crystal  space group  system  method  remark  result
stibnite (Sb$_2$S$_3$)  -  Pd dopant on a Sb site (PdSb), Wyckoff position 4c, coordinated by 5 S at an average distance of 2.70 Å  HSE06  less sure for a partly filled d or f shell  (+1/0) level relative to the valence band maximum 0.22 eV; (+1/0) level's depth below the conduction band minimum 1.62 eV; (0/−1) level relative to the valence band maximum 0.61 eV; (0/−1) level's depth below the conduction band minimum 1.23 eV; (−1/−3) level relative to the valence band maximum 1.34 eV; (−1/−3) level's depth below the conduction band minimum 0.49 eV
an extra Rh atom in amorphous Ga2O3  -  mean over cells' lowest sites  r²SCAN+rVV10 on r²SCAN geometries  not checked against measurements; a learned potential made the glass; charge or spin leaves the guest in some cells  (+1/0) level relative to the valence band maximum 2.39 eV
MgAl2O4 spinel  Fd-3m  interstitial Ag  DD-RSH-CAM  a lower state may be missing; less sure for a partly filled d or f shell; the host's gap may be too wide; this method missed its lab check  (+3/+2) level relative to the valence band maximum 1.86 eV; (+3/+2) level's depth below the conduction band minimum 7.37 eV; (+2/+1) level relative to the valence band maximum 2.60 eV; (+2/+1) level's depth below the conduction band minimum 6.64 eV; (+1/−1) level relative to the valence band maximum 8.10 eV; (+1/−1) level's depth below the conduction band minimum 1.14 eV
tetragonal BaTiO$_3$  -  Ag dopant on a Ti site (AgTi)  G0W0 from r²SCAN + r²SCAN relaxation energies  the perfect host is probably unstable at 0 K; less sure for a partly filled d or f shell; the host's gap is unsure; not converged with the cell's size; not checked against measurements  (−1/−2) level relative to the valence band maximum 1.05 eV; (−2/−3) level relative to the valence band maximum 1.78 eV
HfZrO$_4$  Pc  Ga-Y pair (GaHf–YZr), ordered alloy, ground-state structure in each charge state  HSE06  the pair may not be bound; its two charges lie on unlike sites or axes; not checked against measurements  (0/−2) level relative to the valence band maximum 1.39 eV; dε(0/-2)/dP, referenced to the VBM -6 meV/GPa; pressure coefficient of E$_C$ − ε(0/-2) 17 meV/GPa
4H-SiC  P63mc  Ti on Si's site next to interstitial H, on the quasi-cubic site of Si, net spin 0 μB at charge +1 and 1 μB at charge 0  HSE06  one charge is never the lowest (negative U)  (+1/0) level relative to the valence band maximum 2.10 eV; (+1/0) level's depth below the conduction band minimum 1.04 eV
InAl$_3$P$_4$  P$\bar{4}$3m  interstitial B atom (B$_{i}$), ordered alloy  HSE06  a lower state may be missing; the host's gap may be too narrow; this method missed its lab check  (+3/+1) level relative to the valence band maximum 0.45 eV; (+3/+1) level's depth below the conduction band minimum 1.95 eV
wurtzite ZnO  P6$_3$mc  In-vacancy pair (InZn–VZn), overall spin moment 1 μB when the defect charge is 0, 0 μB when it is -1  DD-r²SCAN  -  (0/−1) level relative to the valence band maximum 1.32 eV; (0/−1) level's depth below the conduction band minimum 2.03 eV